DFT results

Q: What does r2SCAN with HSE06's shift give for amorphous Zn0.49Sn0.29Al0.12Ga0.1O1.4 (remark: a learned potential made the glass)?
A: The refractive index at 633 nm is 1.973.

Q: What does r2SCAN with HSE06's shift give for amorphous In51Ge22Si14Zn13 oxide (remark: a learned potential made the glass)?
A: The refractive index at 633 nm is 1.926.

Task: estimate the r2SCAN with HSE06's shift result for amorphous indium tin zinc oxide (Sn/(In+Sn+Zn) = 0.3, Zn/(In+Sn+Zn) = 0.16) (remark: a learned potential made the glass).
Answer: refractive index at 633 nm 2.110

Task: estimate the r2SCAN with HSE06's shift result for amorphous In0.76Hf0.14Ga0.05Si0.05Ox (remark: a learned potential made the glass).
Answer: refractive index at 633 nm 2.065

Q: What does r2SCAN with HSE06's shift give for amorphous SiNH (atomic ratio Si:N:H = 45:7:48, 2.091 g/cm3) (remark: a learned potential made the glass; this method failed a lab check: refractive index)?
A: The refractive index at 633 nm is 2.980.

Q: What does r2SCAN with HSE06's shift give for amorphous Ga30Zn29In24Si17 oxide (remark: a learned potential made the glass)?
A: The refractive index at 633 nm is 1.877.

Q: What does r2SCAN with HSE06's shift give for amorphous Sn0.41Zn0.36Mg0.23O1.41 (remark: a learned potential made the glass)?
A: The refractive index at 633 nm is 1.990.

Task: estimate the r2SCAN with HSE06's shift result for amorphous SiBNH (atomic ratio Si:B:N:H = 15:41:21:23, 1.974 g/cm3) (remark: a learned potential made the glass; this method failed a lab check: refractive index).
Answer: refractive index at 633 nm 2.410

Q: What does r2SCAN with HSE06's shift give for amorphous In60Ga40 oxide (remark: a learned potential made the glass)?
A: The refractive index at 633 nm is 2.058.

Task: estimate the r2SCAN with HSE06's shift result for amorphous In0.78Hf0.22Ox (remark: a learned potential made the glass).
Answer: refractive index at 633 nm 2.093

Task: estimate the r2SCAN with HSE06's shift result for amorphous B0.64N0.36 (2.437 g/cm3) (remark: a learned potential made the glass; this method failed a lab check: refractive index).
Answer: refractive index at 633 nm 2.522

Task: estimate the r2SCAN with HSE06's shift result for amorphous Zn0.36In0.24Sn0.22Mg0.18O1.34 (remark: a learned potential made the glass).
Answer: refractive index at 633 nm 2.022